TS for inward diffusion of O at Rh(110), 1.6 O atoms per nm², between the lowest-energy surface and subsurface (depth ≤ 2.15 Å) sites by rev-vdW-DF2 => maximum host-atom displacement 1.12 Å, host-lattice strain energy 2.05 eV